Formula & Space group & Case & Method & Result \\
\hline
Cs2AuAs & Cmcm & +1.5% biaxial strain in the (001) plane & AM05 & energy relative to the unstrained cell 1.432 meV/atom; mean in-plane stress, positive in tension 0.424 GPa \\
Rb2PdF5 & P4/mmm & (100) biaxial strain, ε = -2.4% & rev-vdW-DF2 & energy relative to the unstrained cell 6.532 meV/atom; mean in-plane stress, positive in tension -2.286 GPa \\
Sn3Pt2S8Se2 & P3m1 & [11-20] axis strained uniaxially by -1% & optPBE-vdW & energy relative to the unstrained cell 0.867 meV/atom; uniaxial stress, positive in tension -1.179 GPa \\
CsAcTeSe & R3m & uniaxially strained by +1% along [11-20], zero transverse strain & r2SCAN & energy relative to the unstrained cell 0.638 meV/atom; uniaxial stress, positive in tension 0.475 GPa \\
ordered InAs0.25P0.25Sb0.5 & I-4 & uniaxially strained by +2% along [001], zero transverse strain & MACE-MPA-0+D3(BJ) (machine-learned potential) & energy relative to the unstrained cell 2.390 meV/atom; uniaxial stress, positive in tension 1.238 GPa \\
ordered GeS0.5Te0.5 & Cm & (001) biaxial strain, ε = +1% & PBEsol & energy relative to the unstrained cell 1.020 meV/atom; mean in-plane stress, positive in tension 0.713 GPa \\
HfSn3S3Se5 & P3m1 & +1.5% uniaxial strain along [11-20], other dimensions held & r2SCAN+D3(BJ) & energy relative to the unstrained cell 2.091 meV/atom; uniaxial stress, positive in tension 1.764 GPa \\
Lu2C3N6 & R-3c & [1-100] axis strained uniaxially by +0.8% & PBEsol & energy relative to the unstrained cell 0.137 meV/atom; uniaxial stress, positive in tension 0.367 GPa \\
Co2HfSi2 & I4/mmm & +2% biaxial strain in the (110) plane, other dimensions held & PET-OMat-S (machine-learned potential) & energy relative to the unstrained cell 14.06 meV/atom; mean in-plane stress, positive in tension 8.052 GPa \\
BaPb3S4 & Cmmm & [010] axis strained uniaxially by +0.8% & PET-MAD-S 1.6 (machine-learned potential) & energy relative to the unstrained cell 0.609 meV/atom; uniaxial stress, positive in tension 0.874 GPa \\
C54 RuAl2 & - & [010] axis strained uniaxially by -1.5% & PBEsol & energy relative to the unstrained cell 3.188 meV/atom; uniaxial stress, positive in tension -4.948 GPa \\
Sr4Ti3O10 & I4/mmm & under biaxial strain of +1.6% in the (110) plane, other dimensions fixed & MACE-MPA-0 (machine-learned potential) & energy relative to the unstrained cell 6.879 meV/atom; mean in-plane stress, positive in tension 5.072 GPa \\
rock-salt ZrC & - & (110) biaxial strain, ε = +1.5% & PET-OMAD-S (machine-learned potential) & energy relative to the unstrained cell 8.231 meV/atom; mean in-plane stress, positive in tension 7.021 GPa \\
Cs4TlBr5 & I4 & (001) biaxial strain, ε = -0.5% & LDA & energy relative to the unstrained cell 0.375 meV/atom; mean in-plane stress, positive in tension -0.308 GPa \\
Na2GeBr2Cl2 & Cmmm & uniaxially strained by +3% along [010], zero transverse strain & PET-OMat-S (machine-learned potential) & energy relative to the unstrained cell 2.240 meV/atom; uniaxial stress, positive in tension 0.836 GPa \\
Li2O & Fm-3m & uniaxially strained by +2.4% along [110], zero transverse strain & rigid-ion Morse (force field) & energy relative to the unstrained cell 2.917 meV/atom; uniaxial stress, positive in tension 4.616 GPa \\